Simulation summary

We ran DFT (r2SCAN) on a Zn atom (bonded to 4 O; 3.54 Å from the defect) at an O vacancy with one H 2.1 Å away (charge -1; as H on metal; the missing O was bonded to 3 Ga; the metals nearest to the vacant site are Ga at 1.5 Å, Ga at 1.7 Å, Ga at 2.5 Å, Ga at 3.5 Å and Zn at 3.5 Å) in amorphous GaZnO_x (Ga/Zn = 5/1) (remark: not checked against measurements; a learned potential made the glass; metals trap two of the electrons; without the cell's charged background, about 0.2 eV higher per unit of positive charge; with the core hole its sign may differ) and found that its initial-state Zn 1s core-level binding energy shift relative to the Zn average in the defect-free film is 0.14 eV and its initial-state chemical shift of the Zn 1s XPS binding energy from the same atom's defect-free value is -0.25 eV.
We ran DFT (r2SCAN) on a Zn atom (bonded to 4 O; 3.70 Å from the defect) (the higher in shift of 2 such) at an O vacancy with one H 2.3 Å away (charge -1; as H on metal; the missing O was bonded to 1 In and 4 Zn; the metals nearest to the vacant site are Zn at 1.5 Å, Zn at 1.7 Å, Zn at 2.0 Å, Zn at 2.4 Å and In at 2.4 Å) in amorphous InZnO_x (In/Zn = 1/5) (remark: not checked against measurements; a learned potential made the glass; it may ionize in a larger cell; metals trap two of the electrons, and in HSE06 such forms are almost never as stable as charge +1; without the cell's charged background, about 0.2 eV higher per unit of positive charge; with the core hole its sign may differ) and found that its initial-state Zn 1s core-level binding energy shift relative to the Zn average in the defect-free film is 0.10 eV and its initial-state chemical shift of the Zn 1s XPS binding energy from the same atom's defect-free value is 0.02 eV.
We ran DFT (r2SCAN) on a Zn atom (bonded to 4 O; 2.65 Å from the defect) at an O vacancy (charge 0; the missing O was bonded to 1 Ga and 3 Zn; nearest metals Zn at 1.5 Å, Ga at 1.6 Å, Zn at 2.0 Å, Zn at 2.7 Å and Zn at 3.5 Å) in amorphous oxide with a metal composition of In:Ga:Zn = 1:3:6 (remark: not checked against measurements; a learned potential made the glass; with the core hole its sign may differ) and found that its initial-state Zn 1s core-level binding energy shift relative to the Zn average in the defect-free film is 0.54 eV and its initial-state chemical shift of the Zn 1s XPS binding energy from the same atom's defect-free value is 0.29 eV.
When a Zn atom (bonded to 4 O; to 5 O without the defect; 2.53 Å from the defect) at an O vacancy (charge +2; the missing O was bonded to 2 In, 1 Ga and 1 Zn; nearest metals In at 2.5 Å, Zn at 2.5 Å, In at 2.6 Å, Ga at 3.1 Å and Ga at 3.1 Å) in amorphous In-Ga-Zn oxide (In:Ga:Zn = 3:2:1) is calculated with DFT (r2SCAN) (remark: not checked against measurements; a learned potential made the glass; without the cell's charged background, about 0.2 eV higher per unit of positive charge; with the core hole its sign may differ), the initial-state Zn 1s core-level binding energy shift relative to the Zn average in the defect-free film is -0.14 eV and the initial-state chemical shift of the Zn 1s XPS binding energy from the same atom's defect-free value is -0.30 eV.
When a Zn atom (bonded to 4 O; 3.35 Å from the defect) at an O vacancy (charge 0; the missing O was bonded to 1 Ga and 3 Zn; nearest metals Zn at 1.5 Å, Ga at 1.7 Å, Zn at 2.2 Å, Zn at 2.2 Å and Zn at 3.3 Å) in amorphous GaZnO_x (Ga/Zn = 1/2) is calculated with DFT (r2SCAN) (remark: not checked against measurements; a learned potential made the glass; with the core hole its sign may differ), the initial-state Zn 1s core-level binding energy shift relative to the Zn average in the defect-free film is -0.05 eV and the initial-state chemical shift of the Zn 1s XPS binding energy from the same atom's defect-free value is 0.12 eV.
We ran DFT (r2SCAN) on a Zn atom (bonded to 5 O; 2.60 Å from the defect) at interstitial H (charge +1; as a hydroxyl; nearest metals Zn at 2.5 Å, Ga at 2.5 Å, Zn at 2.5 Å, Zn at 2.6 Å and Ga at 2.8 Å) in amorphous GaZnO_x (Ga/Zn = 1/1) (remark: not checked against measurements; a learned potential made the glass; includes a lasting rearrangement of the glass; without the cell's charged background, about 0.2 eV higher per unit of positive charge; with the core hole its sign may differ) and found that its initial-state Zn 1s core-level binding energy shift relative to the Zn average in the defect-free film is 0.45 eV and its initial-state chemical shift of the Zn 1s XPS binding energy from the same atom's defect-free value is 0.28 eV.
We ran DFT (r2SCAN) on a Zn atom (bonded to 4 O; 3.76 Å from the defect) at an O vacancy with one H 2.5 Å away (charge -1; as H on metal; the missing O was bonded to 4 In; the metals nearest to the vacant site are In at 1.6 Å, In at 1.9 Å, In at 2.4 Å, In at 2.6 Å and Zn at 3.6 Å) in amorphous In-Zn oxide (In:Zn = 2:1) (remark: not checked against measurements; a learned potential made the glass; it may ionize in a larger cell; metals trap two of the electrons, and in HSE06 such forms are almost never as stable as charge +1; without the cell's charged background, about 0.2 eV higher per unit of positive charge; with the core hole its sign may differ) and found that its initial-state Zn 1s core-level binding energy shift relative to the Zn average in the defect-free film is 0.05 eV and its initial-state chemical shift of the Zn 1s XPS binding energy from the same atom's defect-free value is 0.03 eV.
When a Zn atom (bonded to 5 O; 3.71 Å from the defect) at an O vacancy holding two H (charge 0; as two H on metals; the missing O was bonded to 3 In; nearest metals In at 2.0 Å, In at 2.1 Å, In at 2.2 Å, In at 3.3 Å and Zn at 3.3 Å) in amorphous In-Zn oxide (In:Zn = 5:1) is calculated with DFT (r2SCAN) (remark: not checked against measurements; a learned potential made the glass; with the core hole its sign may differ), the initial-state Zn 1s core-level binding energy shift relative to the Zn average in the defect-free film is -0.26 eV and the initial-state chemical shift of the Zn 1s XPS binding energy from the same atom's defect-free value is -0.07 eV.
When a Zn atom (bonded to 4 O; 2.75 Å from the defect) at interstitial H (charge -1; as a hydroxyl; nearest metals Zn at 2.3 Å, Zn at 2.4 Å, Zn at 2.4 Å, In at 2.7 Å and Zn at 2.8 Å) in amorphous InZnO_x (In/Zn = 1/3) is calculated with DFT (r2SCAN) (remark: not checked against measurements; a learned potential made the glass; it may ionize in a larger cell; metals trap two of the electrons, and in HSE06 such forms are almost never as stable as charge +1; includes a lasting rearrangement of the glass; without the cell's charged background, about 0.2 eV higher per unit of positive charge; with the core hole its sign may differ), the initial-state Zn 1s core-level binding energy shift relative to the Zn average in the defect-free film is -0.60 eV and the initial-state chemical shift of the Zn 1s XPS binding energy from the same atom's defect-free value is -0.30 eV.
We ran DFT (r2SCAN) on a Zn atom (bonded to 4 O; 3.53 Å from the defect) at interstitial H (charge -1; as a hydroxyl; nearest metals Zn at 2.4 Å, Zn at 2.5 Å, Zn at 2.5 Å, Zn at 2.5 Å and In at 3.1 Å) in amorphous InZnO_x (In/Zn = 1/2) (remark: not checked against measurements; a learned potential made the glass; it may ionize in a larger cell; metals trap two of the electrons, and in HSE06 such forms are almost never as stable as charge +1; includes a lasting rearrangement of the glass; without the cell's charged background, about 0.2 eV higher per unit of positive charge; with the core hole its sign may differ) and found that its initial-state Zn 1s core-level binding energy shift relative to the Zn average in the defect-free film is -0.11 eV and its initial-state chemical shift of the Zn 1s XPS binding energy from the same atom's defect-free value is 0.09 eV.
When a Zn atom (bonded to 4 O; 3.18 Å from the defect) at an O vacancy holding one H (charge -1; as H on metal; the missing O was bonded to 1 In, 1 Ga and 1 Zn; nearest metals In at 1.6 Å, Zn at 1.9 Å, Ga at 2.1 Å, Ga at 3.1 Å and Ga at 3.3 Å) in amorphous oxide with a metal composition of In:Ga:Zn = 1:2:1 is calculated with DFT (r2SCAN) (remark: not checked against measurements; a learned potential made the glass; it may ionize in a larger cell; metals trap two of the electrons, and in HSE06 such forms are almost never as stable as charge +1; includes a lasting rearrangement of the glass; without the cell's charged background, about 0.2 eV higher per unit of positive charge; with the core hole its sign may differ), the initial-state Zn 1s core-level binding energy shift relative to the Zn average in the defect-free film is 0.69 eV and the initial-state chemical shift of the Zn 1s XPS binding energy from the same atom's defect-free value is 0.37 eV.
We ran DFT (r2SCAN) on a Zn atom (bonded to 4 O; 2.37 Å from the defect) at interstitial H (charge -1; as a hydroxyl; nearest metals Ga at 2.3 Å, Zn at 2.4 Å, Zn at 2.5 Å, Zn at 2.6 Å and In at 2.6 Å) in a-InGaZnO₄ cooled at a rate of 3 × 10¹² K/s (remark: not checked against measurements; a learned potential made the glass; it may ionize in a larger cell; metals trap two of the electrons, and in HSE06 such forms are almost never as stable as charge +1; without the cell's charged background, about 0.2 eV higher per unit of positive charge; with the core hole its sign may differ) and found that its initial-state Zn 1s core-level binding energy shift relative to the Zn average in the defect-free film is -0.21 eV and its initial-state chemical shift of the Zn 1s XPS binding energy from the same atom's defect-free value is 0.14 eV.
When a Zn atom (bonded to 4 O; 3.14 Å from the defect) at interstitial H (charge -1; as H on metal; nearest metals Ga at 1.5 Å, Ga at 2.6 Å, Ga at 2.8 Å, Ga at 3.1 Å and Zn at 3.1 Å) in amorphous GaZnO_x (Ga/Zn = 2/1) is calculated with DFT (r2SCAN) (remark: not checked against measurements; a learned potential made the glass; usually not the lowest form at this charge; includes a lasting rearrangement of the glass; without the cell's charged background, about 0.2 eV higher per unit of positive charge; with the core hole its sign may differ), the initial-state Zn 1s core-level binding energy shift relative to the Zn average in the defect-free film is 0.14 eV and the initial-state chemical shift of the Zn 1s XPS binding energy from the same atom's defect-free value is 0.06 eV.
We ran DFT (r2SCAN) on a Zn atom (neighbours O at 1.90, 2.01 and 2.03 Å; H at 1.57 Å; nearest metal Zn at 2.79 Å; 1.57 Å from the defect) at an O vacancy with one H 3.2 Å away (charge -1; as H on metal; the missing O was bonded to 1 In, 1 Ga and 2 Zn; the metals nearest to the vacant site are Ga at 1.5 Å, In at 1.9 Å, Zn at 2.2 Å, In at 3.0 Å and In at 3.6 Å) in amorphous In-Ga-Zn oxide (In:Ga:Zn = 2:1:2) (remark: not checked against measurements; a learned potential made the glass; metals trap two of the electrons, and in HSE06 such forms are almost never as stable as charge +1; without the cell's charged background, about 0.2 eV higher per unit of positive charge; with the core hole its sign may differ) and found that its initial-state Zn 1s core-level binding energy shift relative to the Zn average in the defect-free film is 0.62 eV and its initial-state chemical shift of the Zn 1s XPS binding energy from the same atom's defect-free value is 0.43 eV.
When a Zn atom (bonded to 4 O; 3.63 Å from the defect) at an O vacancy holding one H (charge -1; as H on metal; the missing O was bonded to 4 Zn; nearest metals Zn at 1.6 Å, Zn at 1.7 Å, Zn at 1.7 Å, Zn at 2.2 Å and Zn at 3.5 Å) in amorphous GaZnO_x (Ga/Zn = 1/5) is calculated with DFT (r2SCAN) (remark: not checked against measurements; a learned potential made the glass; metals trap two of the electrons, and in HSE06 such forms are almost never as stable as charge +1; without the cell's charged background, about 0.2 eV higher per unit of positive charge; with the core hole its sign may differ), the initial-state Zn 1s core-level binding energy shift relative to the Zn average in the defect-free film is 0.08 eV and the initial-state chemical shift of the Zn 1s XPS binding energy from the same atom's defect-free value is 0.12 eV.
When a Zn atom (neighbours O at 1.98, 1.99, 2.01 and 2.18 Å; nearest metal Ga at 2.88 Å) in amorphous In-Ga-Zn oxide (In:Ga:Zn = 1:3:2) (defect-free, quenched sample 8) is calculated with DFT (r2SCAN) (remark: not checked against measurements; a learned potential made the glass), the initial-state Zn 1s core-level binding energy shift relative to the Zn average in the defect-free film is 0.26 eV.
We ran DFT (r2SCAN) on a Zn atom (neighbours O at 1.94, 1.97, 2.05 and 2.49 Å; H at 1.73 Å; nearest metal Ga at 2.87 Å; 1.73 Å from the defect) at an O vacancy holding two H (charge 0; as two H on metals; the missing O was bonded to 2 In and 1 Ga; nearest metals In at 1.8 Å, Ga at 2.0 Å, In at 2.9 Å, Zn at 3.1 Å and In at 3.3 Å) in amorphous oxide with a metal composition of In:Ga:Zn = 3:1:1 (remark: not checked against measurements; a learned potential made the glass; includes a lasting rearrangement of the glass; with the core hole its sign may differ) and found that its initial-state Zn 1s core-level binding energy shift relative to the Zn average in the defect-free film is 0.38 eV and its initial-state chemical shift of the Zn 1s XPS binding energy from the same atom's defect-free value is 0.06 eV.
We ran DFT (r2SCAN) on a Zn atom (bonded to 4 O; 2.72 Å from the defect) at interstitial H (charge -1; as a hydroxyl; nearest metals Zn at 2.5 Å, Zn at 2.7 Å, In at 2.8 Å, In at 2.8 Å and In at 3.0 Å) in amorphous InZnO_x (In/Zn = 1/1) (remark: not checked against measurements; a learned potential made the glass; it may ionize in a larger cell; metals trap two of the electrons, and in HSE06 such forms are almost never as stable as charge +1; without the cell's charged background, about 0.2 eV higher per unit of positive charge; with the core hole its sign may differ) and found that its initial-state Zn 1s core-level binding energy shift relative to the Zn average in the defect-free film is 0.49 eV and its initial-state chemical shift of the Zn 1s XPS binding energy from the same atom's defect-free value is 0.20 eV.
When a Zn atom (neighbours O at 1.91, 1.93 and 2.00 Å; H at 1.75 Å; nearest metal Zn at 2.82 Å; 1.75 Å from the defect) at an O vacancy holding one H (charge -1; as H on metal; the missing O was bonded to 1 In and 3 Zn; nearest metals Zn at 1.7 Å, Zn at 1.9 Å, Zn at 2.0 Å, In at 2.4 Å and Zn at 3.6 Å) in amorphous oxide with a metal composition of In:Ga:Zn = 1:1:4 is calculated with DFT (r2SCAN) (remark: not checked against measurements; a learned potential made the glass; it may ionize in a larger cell; metals trap two of the electrons, and in HSE06 such forms are almost never as stable as charge +1; includes a lasting rearrangement of the glass; without the cell's charged background, about 0.2 eV higher per unit of positive charge; with the core hole its sign may differ), the initial-state Zn 1s core-level binding energy shift relative to the Zn average in the defect-free film is 0.56 eV and the initial-state chemical shift of the Zn 1s XPS binding energy from the same atom's defect-free value is 0.92 eV.
When a Zn atom (neighbours O at 1.94, 1.99 and 2.14 Å; H at 1.58 Å; nearest metal Zn at 2.77 Å; 1.58 Å from the defect) at an O vacancy with one H 3.7 Å away (charge -1; as H on metal; the missing O was bonded to 2 In and 2 Zn; the metals nearest to the vacant site are Zn at 1.8 Å, In at 2.0 Å, Zn at 2.3 Å, In at 2.7 Å and In at 3.4 Å) in amorphous oxide with a metal composition of In:Ga:Zn = 5:1:6 is calculated with DFT (r2SCAN) (remark: not checked against measurements; a learned potential made the glass; it may ionize in a larger cell; metals trap two of the electrons, and in HSE06 such forms are almost never as stable as charge +1; without the cell's charged background, about 0.2 eV higher per unit of positive charge; with the core hole its sign may differ), the initial-state Zn 1s core-level binding energy shift relative to the Zn average in the defect-free film is 0.45 eV and the initial-state chemical shift of the Zn 1s XPS binding energy from the same atom's defect-free value is 0.30 eV.
We ran DFT (r2SCAN) on a Zn atom (bonded to 4 O; 3.47 Å from the defect) at interstitial H (charge +1; as a hydroxyl; nearest metals Ga at 2.5 Å, In at 2.6 Å, In at 2.7 Å, Ga at 2.9 Å and Zn at 3.0 Å) in amorphous oxide with a metal composition of In:Ga:Zn = 1:1:2 (remark: not checked against measurements; a learned potential made the glass; without the cell's charged background, about 0.2 eV higher per unit of positive charge; with the core hole its sign may differ) and found that its initial-state Zn 1s core-level binding energy shift relative to the Zn average in the defect-free film is -0.42 eV and its initial-state chemical shift of the Zn 1s XPS binding energy from the same atom's defect-free value is 0.01 eV.
When a Zn atom (bonded to 4 O; 3.65 Å from the defect) at an O vacancy (charge +2; the missing O was bonded to 2 In and 1 Ga; nearest metals In at 1.4 Å, In at 2.5 Å, Zn at 2.9 Å, Ga at 3.0 Å and Zn at 3.3 Å) in amorphous oxide with a metal composition of In:Ga:Zn = 5:1:3 is calculated with DFT (r2SCAN) (remark: not checked against measurements; a learned potential made the glass; includes a lasting rearrangement of the glass; without the cell's charged background, about 0.2 eV higher per unit of positive charge; with the core hole its sign may differ), the initial-state Zn 1s core-level binding energy shift relative to the Zn average in the defect-free film is 0.18 eV and the initial-state chemical shift of the Zn 1s XPS binding energy from the same atom's defect-free value is -0.29 eV.
We ran DFT (r2SCAN) on a Zn atom (bonded to 4 O; 2.77 Å from the defect) at interstitial H (charge -1; as H on metal; nearest metals Zn at 1.7 Å, Zn at 1.9 Å, Zn at 2.5 Å, Zn at 2.8 Å and Zn at 3.1 Å) in amorphous oxide with a metal composition of In:Ga:Zn = 2:1:3 (remark: not checked against measurements; a learned potential made the glass; usually not the lowest form at this charge; includes a lasting rearrangement of the glass; without the cell's charged background, about 0.2 eV higher per unit of positive charge; with the core hole its sign may differ) and found that its initial-state Zn 1s core-level binding energy shift relative to the Zn average in the defect-free film is 0.20 eV and its initial-state chemical shift of the Zn 1s XPS binding energy from the same atom's defect-free value is -0.06 eV.
When a Zn atom (bonded to 5 O; 3.18 Å from the defect) at interstitial H (charge -1; as H on metal; nearest metals Zn at 1.7 Å, In at 1.9 Å, In at 3.1 Å, Zn at 3.2 Å and In at 3.2 Å) in amorphous oxide with a metal composition of In:Ga:Zn = 4:1:1 is calculated with DFT (r2SCAN) (remark: not checked against measurements; a learned potential made the glass; usually not the lowest form at this charge; without the cell's charged background, about 0.2 eV higher per unit of positive charge; with the core hole its sign may differ), the initial-state Zn 1s core-level binding energy shift relative to the Zn average in the defect-free film is -0.30 eV and the initial-state chemical shift of the Zn 1s XPS binding energy from the same atom's defect-free value is 0.04 eV.